First-principles data

Calculations on a vanadium atom occupying a titanium lattice site in TiSiO₄ (space group I4₁md) (V doping level: 25%) with DFT (PBE) (remark: doubtful) yield a highest spin moment of any atom of 0.983 μ_B. Calculations on YSc₂N₃ (space group Cmcm) with DFT (PBE) yield a volume per atom of 13 Å^3/atom. With r²SCAN+rVV10, we obtain for the (001) facet of Hf₂TiC₃ (space group I4/mmm) (13.5 Å thick layer) a near-Fermi-level density of states (DOS, window half-width ≈ 0.2 eV) of 0.132 states/eV per atom. With r2SCAN meta-GGA, we obtain for the (110) surface of chalcopyrite CdGeAs2 (space group I-42d) (8.4 Å film) a conduction band minimum below the vacuum level of 4.4 eV. Calculations on YNbO₄ (space group P2/c) with DFT (PBEsol) yield a lowest optical-branch frequency at the BZ center (negative for an imaginary mode) of 143.1 cm^-1. Calculations on In substituting for Hf (site 2 of 2) in Hf2GeSiO8 (space group C2) (1 in 4) with DFT (PBE) yield an a-axis lattice constant of 6.833 Å, a b-axis length of 10.76 Å, a lattice constant c of 4.829 Å, an average of the 8 shortest interatomic distances from the doping site of 2.296 Å and a ΔV/V (per-atom volumes) of 1.841 %. Calculations on a two-dimensional (2D) nanosheet of HfZrSnSe₆ (space group P312) (3-layer stack) with PET-OMat-S+D3(BJ) (machine-learned potential) yield a cleaving energy of 0.4 J/m2. With DFT (PBEsol), we obtain for a phosphorus atom occupying a carbon lattice site in Si₂CGe (space group R3m) (substitution level 1/7) (remark: doubtful) a substitution energy E_sub of -0.9 eV.